Simulation summary

At the DFT (r2SCAN) level, orthorhombic TiSnS₂Se₂(110) surface [Imm2, no. 44] (10.2 Å slab) shows a nearest-neighbor distance averaged over all atoms of 2.450 angstrom, a z_max − z_min of the slab's atomic positions of 8.575 angstrom and a shortest interatomic distance of 2.273 angstrom.
At the DFT (r2SCAN) level, orthorhombic VPd(100) surface [Pnma, no. 62] (13.8 Å slab) shows a nearest-neighbor distance averaged over all atoms of 2.645 angstrom, a z_max − z_min of the slab's atomic positions of 12.56 angstrom and a shortest interatomic distance of 2.615 angstrom.
According to DFT (r2SCAN), trigonal NaLiTa₂S₄(101̄0) surface [P3̄m1, no. 164] (11.6 Å slab) has a nearest-neighbor distance averaged over all atoms of 2.495 angstrom, a z_max − z_min of the slab's atomic positions of 10.77 angstrom and a shortest interatomic distance of 2.379 angstrom.
At the DFT-PBEsol level, a (100) film of BaTiNiAs2 (about 12 Å thick, with Zr for the outermost Ti) shows a nearest-neighbor distance averaged over all atoms of 2.593 angstrom, a thickness excluding van der Waals radii of 10.22 angstrom and a minimum distance d_min from a substitution site to any atom in the rest of the slab of 2.558 angstrom.
At the DFT (r2SCAN) level, rhombohedral Ta₃W₃Mo(112̄0) surface [R3m, no. 160] (6.8 Å slab) shows a nearest-neighbor distance averaged over all atoms of 2.723 angstrom, a z_max − z_min of the slab's atomic positions of 4.620 angstrom and a shortest interatomic distance of 2.692 angstrom.
According to DFT (r2SCAN), tetragonal Mg₂Zr₂Ti(110) surface [I4/mmm, no. 139] (6.4 Å slab) has a nearest-neighbor distance averaged over all atoms of 2.964 angstrom, a z_max − z_min of the slab's atomic positions of 4.357 angstrom and a shortest interatomic distance of 2.826 angstrom.
At the DFT (r2SCAN) level, the (10-11) surface of ScFe6Ge6 [P6/mmm] (3.8 Å film) (remark: not the ground state) shows a nearest-neighbor distance averaged over all atoms of 2.442 angstrom, a z_max − z_min of the slab's atomic positions of 4.605 angstrom and a shortest interatomic distance of 2.399 angstrom.
At the DFT (r2SCAN) level, monoclinic VPt₄Pd₂(100) surface [C2/m, no. 12] (8.6 Å slab) shows a nearest-neighbor distance averaged over all atoms of 2.654 angstrom, a z_max − z_min of the slab's atomic positions of 7.766 angstrom and a shortest interatomic distance of 2.619 angstrom.
According to DFT (r2SCAN), tetragonal LaSb(110) surface [P4/mmm, no. 123] (8.8 Å slab) has a nearest-neighbor distance averaged over all atoms of 3.378 angstrom, a z_max − z_min of the slab's atomic positions of 6.109 angstrom and a shortest interatomic distance of 3.313 angstrom.
At the hybrid DFT (HSE06) level, tetragonal GaAs(100) surface [P4₂/mnm, no. 136] (13.8 Å slab) shows a nearest-neighbor distance averaged over all atoms of 2.430 angstrom, a z_max − z_min of the slab's atomic positions of 11.81 angstrom and a shortest interatomic distance of 2.377 angstrom.
At the DFT-PBEsol level, hexagonal MnFe₂Co(112̄0) surface [P6̄m2, no. 187] (7.3 Å slab) (remark: doubtful) shows a nearest-neighbor distance averaged over all atoms of 2.344 angstrom, a z_max − z_min of the slab's atomic positions of 6.108 angstrom and a shortest interatomic distance of 2.290 angstrom.
At the DFT-PBEsol level, rhombohedral GdTlTe₂(112̄0) surface [R3̄m, no. 166] (8.8 Å slab) shows a nearest-neighbor distance averaged over all atoms of 3.047 angstrom, a z_max − z_min of the slab's atomic positions of 6.813 angstrom and a shortest interatomic distance of 2.944 angstrom.
At the DFT (r2SCAN) level, monoclinic Ti₈C₂N₃(110) surface [C2/m, no. 12] (15.3 Å slab) shows a nearest-neighbor distance averaged over all atoms of 2.056 angstrom, a z_max − z_min of the slab's atomic positions of 13.82 angstrom and a shortest interatomic distance of 1.977 angstrom.
At the DFT-PBEsol level, a (110)-oriented film of HfZr₂Ag (around 9 angstroms thick, outermost zirconium swapped out for niobium) shows a nearest-neighbor distance averaged over all atoms of 2.850 angstrom, a thickness excluding van der Waals radii of 6.623 angstrom and a minimum distance d_min from a substitution site to any atom in the rest of the slab of 2.777 angstrom.
According to DFT (r2SCAN), the (10-11) surface of Hf5N4 [R-3m] (5.5 Å film) has a nearest-neighbor distance averaged over all atoms of 2.113 angstrom, a z_max − z_min of the slab's atomic positions of 5.139 angstrom and a shortest interatomic distance of 2.017 angstrom.
According to DFT (r2SCAN), hexagonal BaSrO₂(112̄0) surface [P6̄m2, no. 187] (3.6 Å slab) has a nearest-neighbor distance averaged over all atoms of 2.420 angstrom, a z_max − z_min of the slab's atomic positions of 2.151 angstrom and a shortest interatomic distance of 2.391 angstrom.